Computed values

1. Sc3CrPd12 intermetallic [P4/mmm, no. 123]: r2SCAN nearest neighbours (Cr–Pd) 2.76 Å, nearest neighbours (Pd–Pd) 2.76 Å, nearest neighbours (Sc–Pd) 2.80 Å
2. Y4Sb2AsSe [P2/m, no. 10]: r2SCAN+rVV10 colour CIELAB (L*) 65, colour CIELAB (a*) 0.00, colour CIELAB (b*) 0.00, colour CIELAB (C*) 0.00
3. Sr3Fe2WO9 (strontium iron tungsten oxide) [C2/m, no. 12]: r2SCAN+U nearest neighbours (Fe–O) 1.91 Å, nearest neighbours (W–O) 1.91 Å, nearest neighbours (Sr–O) 2.55 Å
4. Rb2NaNiCl6 (rubidium sodium nickel chloride) [P-3m1, no. 164]: HSE06 sizes of the largest moments within atomic spheres (Ni) 1.38 μB
5. SrAgAuZn2 [Imm2]: r2SCAN (remark: metallic, and in good metals electrons carry most of the heat) bulk over shear modulus 4.02, longitudinal sound speed 3.25 km/s, transverse sound speed 1.40 km/s, mean sound speed 1.58 km/s, Debye temperature 170 K, minimum lattice thermal conductivity 0.44 W/(m K)
6. Sc3Zr4Al intermetallic [Immm, no. 71]: r2SCAN unscreened plasma energy of free electrons 2.90 eV, least unscreened plasma energy over polarisations 2.09 eV, lowest plasmon 14.92 eV, sunlight absorbed by an opaque piece 41 %, daylight through a 10 nm film 19 %, width of hyperbolic range 0.00 eV
7. PtCrSbO6 [P42nm]: r2SCAN+U hole mass (in the ab plane) 5.7 m_e, hole mass (along c) 22 m_e
8. ZrRh2 intermetallic [Pnma, no. 62]: r2SCAN permittivity at 633 nm (ε1) 2.2, permittivity at 633 nm (ε2) 25
9. Sc6Zn2CN [Fm-3m]: r2SCAN plasma frequency 1.78 eV, rms Fermi velocity 1.63 ×10⁵ m/s, resistivity times mean free path 28.9 ×10⁻¹⁶ Ω m², spin polarisation of current -92 %
10. Ba2BiAs [Cmcm]: r2SCAN+rVV10 sunlight absorbed by an opaque piece 66 %, daylight through a 10 nm film 43 %, width of hyperbolic range 0.00 eV, mean interband ε2 from 800 to 2500 nm 4.9
11. LaSc2MgPt2 intermetallic [P-3m1, no. 164]: r2SCAN nearest neighbours (Sc–Pt) 2.66 Å, nearest neighbours (Sc–Mg) 2.95 Å, nearest neighbours (La–Pt) 3.30 Å
12. MoAl4 intermetallic [Cm, no. 8]: r2SCAN (remark: metallic, and in good metals electrons carry most of the heat) bulk over shear modulus 1.48, longitudinal sound speed 7.28 km/s, transverse sound speed 4.34 km/s, mean sound speed 4.80 km/s, Debye temperature 569 K, minimum lattice thermal conductivity 1.4 W/(m K)
13. Cu3Zn4Ga intermetallic [Pmma, no. 51]: r2SCAN formation energy -0.06 eV/atom
14. DyAu2In [Fm-3m]: r2SCAN absorption of a small sphere in water (400 to 700 nm) 29 μm²/μm³, absorption of a small sphere in water (700 to 1350 nm) 2.9 μm²/μm³
15. HfAgSi (hafnium silver silicide) [P-6m2, no. 187]: r2SCAN states at Fermi level with spin-orbit coupling 0.48 per eV per atom
16. Ag2Au3In [Cmmm]: r2SCAN absorption of a small sphere in water (400 to 700 nm) 26 μm²/μm³, absorption of a small sphere in water (700 to 1350 nm) 1.5 μm²/μm³
17. CuWO4 (copper tungsten oxide) [P-1, no. 2]: r2SCAN+U formation energy -1.70 eV/atom; vs measured: formation enthalpy -1105 kJ/mol, or -1.9088 eV/atom (298 K)
18. C21H17NO [P21]: r2SCAN+rVV10 electrons per atom (filled shells, C 2p) 2.8, band centre from the valence band top (filled shells, C 2p) -4.64 eV, electrons per atom (filled shells, H 1s) 0.7, band centre from the valence band top (filled shells, H 1s) -5.52 eV, electrons per atom (filled shells, O 2p) 4.7, band centre from the valence band top (filled shells, O 2p) -2.75 eV
19. La2PdP2 (lanthanum palladium phosphide) [P6_3/mmc, no. 194]: r2SCAN volume 23.9 Å³/atom
20. Y2Pt2Ag intermetallic [P4/mbm, no. 127]: r2SCAN shear modulus 35.3 GPa, Young's modulus 95.3 GPa, Poisson ratio 0.35, density 10.4 g/cm³, hydrostatic bulk modulus 106 GPa, universal anisotropy index 0.37
21. VMn3Ni12 intermetallic [P4/mmm, no. 123]: r2SCAN net magnetic moment 0.00 μB/atom
22. LiCuThS3 (lithium copper thorium sulfide) [Cmcm, no. 63]: r2SCAN volume 21.4 Å³/atom
23. BaPd2InGe [P4/nmm]: r2SCAN states at the Fermi level 0.62 per eV per atom
24. NaTlZrBr6 (sodium thallium zirconium bromide) [P-31c, no. 163]: r2SCAN+rVV10 quadrupole coupling size (Br) 108 MHz, highest NQR line (Br) 55.0 MHz